{"compound": "AgHP₂O₆", "space_group": "#15", "method": "r2SCAN+rVV10", "bulk modulus [GPa]": 33.3}
{"compound": "HoPS", "space_group": "Pnma", "method": "r²SCAN", "bulk modulus [GPa]": 89.6}
{"compound": "Y₅Sc₅Si₆", "space_group": "#38", "method": "r²SCAN", "bulk modulus [GPa]": 81.6}
{"compound": "Y₅Sn₃Se", "space_group": "#193", "method": "r²SCAN", "bulk modulus [GPa]": 68.7}
{"compound": "La₄Mg₅", "space_group": "#139", "method": "r²SCAN", "bulk modulus [GPa]": 28.7}
{"compound": "LaScZn₃", "space_group": "#63", "method": "r²SCAN", "bulk modulus [GPa]": 58.9}
{"compound": "Tl2AlF5", "space_group": "Cmcm", "method": "r²SCAN", "bulk modulus [GPa]": 29.5}
{"compound": "Sc₃FeB₇", "space_group": "#63", "method": "r²SCAN", "bulk modulus [GPa]": 199}
{"compound": "Zn₃As₂O₆", "space_group": "#55", "method": "r²SCAN", "bulk modulus [GPa]": 47.1}
{"compound": "BaLaAu2Sn2", "space_group": "P-3m1", "method": "r²SCAN", "bulk modulus [GPa]": 49.6}
{"compound": "Pr3RuCl3", "space_group": "Pnma", "method": "r2SCAN+rVV10", "bulk modulus [GPa]": 44.4}
{"compound": "ZnSnP14", "space_group": "Pnma", "method": "r²SCAN", "bulk modulus [GPa]": 22.6}
{"compound": "AuScSnTe₃", "space_group": "#11", "method": "r2SCAN+rVV10", "bulk modulus [GPa]": 32.8}
{"compound": "Sc₅Sn₃P", "space_group": "#193", "method": "r²SCAN", "bulk modulus [GPa]": 71.6}
{"compound": "KPb₂P₅O₁₅", "space_group": "#7", "method": "r²SCAN", "bulk modulus [GPa]": 38.8}
{"compound": "Ba3Bi4O", "space_group": "P21/c", "method": "r2SCAN+rVV10", "bulk modulus [GPa]": 28.7}